First-principles data

Within r2SCAN shifted to the HSE06 gap+SOC, BaLaBi₂S₆ (P2₁/c, #14) is found to have a calculated blueshift of the absorption onset from the bandgap of 0.55 eV, a photon energy at which the direct absorption coefficient reaches 10 μm⁻¹ of 2.18 eV, a coefficient of direct absorption for 589 nm light of 8.9 per μm and a maximum theoretical PV efficiency for a 0.5-micrometer-thick absorber (direct absorption only) of 16.9 %.
Within r2SCAN+rVV10 shifted to the HSE06 gap, Rb₂K₃CuAs₂ (P6₃/mmc, #194) is found to have a calculated blueshift of the absorption onset from the bandgap of 0.74 eV, a photon energy at which the direct absorption coefficient reaches 10 μm⁻¹ of 2.09 eV, a coefficient of direct absorption for 589 nm light of 10 per μm and a maximum theoretical PV efficiency for a 0.5-micrometer-thick absorber (direct absorption only) of 15.1 %.
Cs₂GeBr₅F (I4mm, #107) was studied in r2SCAN+rVV10 shifted to the HSE06 gap, where its calculated blueshift of the absorption onset from the bandgap equals 0.41 eV, its photon energy at which the direct absorption coefficient reaches 10 μm⁻¹ equals 3.49 eV, its coefficient of direct absorption for 589 nm light equals 0.00 per μm and its maximum theoretical PV efficiency for a 0.5-micrometer-thick absorber (direct absorption only) equals 7.9 %.
Within r2SCAN+rVV10 shifted to the HSE06 gap, FrAgPuS₃ (Cmcm, #63) is found to have a calculated blueshift of the absorption onset from the bandgap of 0.29 eV, a photon energy at which the direct absorption coefficient reaches 10 μm⁻¹ of 1.77 eV and a maximum theoretical PV efficiency for a 0.5-micrometer-thick absorber (direct absorption only) of 23.8 %.